1T-HfSe2 in P-3m1 by LDA (VWN) => harmonic average of the effective mass of holes over crystal directions 0.229 m_e
rhombohedral Al2AsSb in R3m by DFT-LDA => harmonic average of the effective mass of holes over crystal directions 0.204 m_e, VRH shear modulus G 35.00 GPa, Young's modulus E in the Hill approximation 88.77 GPa, elastic tensor component C11 116.0 GPa, elastic tensor component C12 39.63 GPa
LaLuAl2O6 in I-42m, at 6 GPa by PBE+D3(BJ) => harmonic average of the effective mass of holes over crystal directions 1.082 m_e
rhombohedral GaIn6P7 in R3m by DFT-LDA => harmonic average of the effective mass of holes over crystal directions 0.109 m_e
triclinic YTaBr2Cl6 in P1, +1% uniaxial strain parallel to [001] by DFT-LDA (remark: doubtful) => harmonic average of the effective mass of holes over crystal directions 2.250 m_e
trigonal Rb4GaVF12 in P-3m1, +1.5% uniaxial strain parallel to [0001] by GGA-PBEsol (remark: doubtful) => harmonic average of the effective mass of holes over crystal directions 6.285 m_e
SnSiO4 in C2/m by r2SCAN meta-GGA (remark: doubtful) => harmonic average of the effective mass of holes over crystal directions 3.493 m_e
GaSe, isolated sheet, uniaxial strain of +1.5% parallel to the shortest primitive vector by GLLB-SC (remark: doubtful) => harmonic average of the effective mass of holes over crystal directions 2.667 m_e
hexagonal WSSe in P-6m2, (0001) in-plane biaxial strain of +2% by DFT-LDA => harmonic average of the effective mass of holes over crystal directions 0.637 m_e
rhombohedral Ti2Pt2GeSi in R3m by GGA-PBE => harmonic average of the effective mass of holes over crystal directions 0.702 m_e
1T-HfS2, +1% uniaxial strain parallel to [1-100] by PBE+D3(BJ) => harmonic average of the effective mass of holes over crystal directions 0.669 m_e, elastic strain energy 0.873 meV per atom, uniaxial tensile stress (negative in compression) 1.374 GPa
monoclinic LiBO2 in P21/c by GLLB-SC (remark: doubtful) => harmonic average of the effective mass of holes over crystal directions 2.459 m_e
monoclinic HgZn3S4 in Cm by GGA-PBE => harmonic average of the effective mass of holes over crystal directions 0.385 m_e
trigonal GeBi3SbS7 in P3m1 by GGA-PBEsol => harmonic average of the effective mass of holes over crystal directions 0.370 m_e
cubic CsLiCrO4 in F-43m by GGA-PBE (remark: doubtful) => harmonic average of the effective mass of holes over crystal directions 2.978 m_e
pyrochlore Lu2Hf2O7 by r2SCAN+rVV10 (remark: doubtful) => harmonic average of the effective mass of holes over crystal directions 0.780 m_e
monoclinic Cu3In2AlO6 in C2/m by GGA-PBEsol (remark: doubtful) => harmonic average of the effective mass of holes over crystal directions 3.078 m_e
YNbO4 in P21 by GGA-PBEsol => harmonic average of the effective mass of holes over crystal directions 1.749 m_e
cubic Ti4PdPt3Sn4 in P-43m, [110], [001] shear strain component = +2.25% by r2SCAN meta-GGA => harmonic average of the effective mass of holes over crystal directions 0.753 m_e, elastic strain energy 2.186 meV per atom, tangential stress 1.575 GPa
orthorhombic BaPbO3, -0.5% uniaxial strain parallel to [100] by GLLB-SC (remark: doubtful) => harmonic average of the effective mass of holes over crystal directions 0.672 m_e
chalcopyrite-type LiPN2, -1.5% biaxial strain parallel to (001), zero out-of-plane strain by GGA-PBE => harmonic average of the effective mass of holes over crystal directions 1.311 m_e, elastic strain energy 4.021 meV per atom, average in-plane normal stress (+ tensile, − compressive) -4.492 GPa
monoclinic Sb2Ga2PAs3 in Pm by GGA-PBEsol => harmonic average of the effective mass of holes over crystal directions 0.390 m_e, VRH shear modulus G 18.35 GPa, Young's modulus E in the Hill approximation 46.92 GPa, Hill-averaged Poisson ratio 0.278, isotropic aggregate VP 3.397 km s⁻¹
Na2ZnSe2 in Ibam by DFT-LDA => harmonic average of the effective mass of holes over crystal directions 0.450 m_e
HfTiO4 in C2/m, -0.8% biaxial strain in the (001) plane by rev-vdW-DF2 => harmonic average of the effective mass of holes over crystal directions 1.848 m_e